Simulation summary

1. surface reaction SiH$_{3}$Cl* → SiH$_{3}$* + Cl* on NiSi (111), Ni/Si-terminated, carrying 1.9 EtCp per nm² beforehand, 1.54 nm² cell: rev-vdW-DF2 (remark: this method missed its lab check on clean surfaces' barriers; an adsorbed state may be short-lived) activation barrier from the adsorbed reactant 0.19 eV
2. the reaction H2* → 2 H* on Rh(111) precovered with 2.5 Me-amd per nm², 1.57 nm² cell, Me-amd: N,N'-dimethylacetamidinate: optB88-vdW//rev-vdW-DF2 (remark: the same calculation in rev-vdW-DF2 missed its lab check on clean surfaces' barriers; it may split as it lands) activation barrier from the adsorbed reactant 0.03 eV
3. reaction RuCp2* → Ru(Cp)* + (Cp)* on Al-terminated RuAl(100) precovered with 16.1 H per nm², 1.61 nm² cell: r2SCAN+rVV10//rev-vdW-DF2 (remark: the same calculation in rev-vdW-DF2 missed its lab check on clean surfaces' barriers; the saddle is mainly another motion than the bond's breaking) activation barrier from the adsorbed reactant 1.64 eV
4. elementary step SiH$_{3}$N(CH$_{3}$)$_{2}$* → SiH$_{2}$N(CH$_{3}$)$_{2}$* + H* on the Si-precovered (7.6 per nm²) Si-terminated IrSi(011) surface, axes b < a < c, 1.57 nm² cell: optB88-vdW//rev-vdW-DF2 (remark: the same calculation in rev-vdW-DF2 missed its lab check on clean surfaces' barriers) activation barrier from the adsorbed reactant 0.37 eV, energy of the transition state relative to the gas-phase reactant -0.65 eV